| compound | space group | theory | result |
|---|---|---|---|
| A15 Mo3Ga | Pm-3n | r2SCAN | interband part of Im ε(ω) at a photon energy of 0.5 eV 51; interband part of Im ε(ω) at a photon energy of 0.75 eV 66; interband part of Im ε(ω) at a photon energy of 1 eV 49; interband part of Im ε(ω) at a photon energy of 1.25 eV 44; interband part of Im ε(ω) at a photon energy of 1.5 eV 42; interband part of Im ε(ω) at a photon energy of 2 eV 32 |
| Pd8Au2S | P-1 | r2SCAN | ħω_p 3.52 eV; root-mean-square Fermi velocity 3.86 ×10⁵ m/s; bulk resistivity × electron mean free path 16.2 ×10⁻¹⁶ Ω m²; lowest free-carrier plasma energy 3.39 eV; ωp,max 3.72 eV; product of resistivity and electron mean free path along the most favourable axis 14.6 ×10⁻¹⁶ Ω m² |
| CaPd(CO3)2 | R-3 | r2SCAN | magnetic moment per atom 0.0 Bohr magnetons per atom |
| NdAu2Ge2 | I4/mmm | r2SCAN | interband part of Im ε(ω) at a photon energy of 0.5 eV 18; interband part of Im ε(ω) at a photon energy of 0.75 eV 25; interband part of Im ε(ω) at a photon energy of 1 eV 30; interband part of Im ε(ω) at a photon energy of 1.25 eV 26; interband part of Im ε(ω) at a photon energy of 1.5 eV 22; interband part of Im ε(ω) at a photon energy of 2 eV 16 |
| Nb4GaSiC2 | P-6m2 | r2SCAN | Re εr at 633 nm wavelength 3.7; imaginary part of the dielectric constant at a wavelength of 633 nm 22 |
| Rh6Zn5Ge | Cmmm | r2SCAN | G-modulus 88.9 GPa; Young's modulus E 232 GPa; Poisson ratio 0.31; crystallographic density Dx 10.6 g/cm^3; bulk modulus (K) 201 GPa; elastic anisotropy (universal index) 0.30 |
| Sc4Ti2C3S3 | C2/c | r2SCAN | titanium electric field gradient (Vzz) 2.18 ×10²¹ V/m²; asymmetry parameter η of the Ti EFG tensor 0.51; magnitude of the Ti quadrupole coupling constant 13.0 MHz; highest ν_NQR(Ti) 2.72 MHz |
| TiRh4Zn3 | P4/mmm | r2SCAN | elastic constant C11 330 GPa; elastic constant C12 122 GPa; elastic constant C13 161 GPa; elastic constant C33 285 GPa; elastic constant C44 105 GPa; elastic constant C66 66.5 GPa |
| GdTeI | Pmmn | r2SCAN+rVV10 | average partial charge on gadolinium by Bader partitioning 1.80 e; average partial charge on tellurium by Bader partitioning -1.16 e; average partial charge on iodine by Bader partitioning -0.64 e |
| Rb2N2Cl | C2/m | HSE06 | theoretical Eg^dir 1.80 eV |
| Ca2LaMg | P4mm | r2SCAN | bare intraband plasma frequency ħω_p 2.24 eV; smallest principal Drude plasma energy ħω_p 1.29 eV; position of the lowest plasmon resonance 9.58 eV; Q_LSP (−ε′/ε″) at 633 nm 0.87; solar absorptance of an opaque sample 37 %; fraction of daylight transmitted by a 10-nm-thick film 41 % |
| CsPu(AsO4)2 | P-3 | r2SCAN | formation energy from the elements -2.0 eV/atom |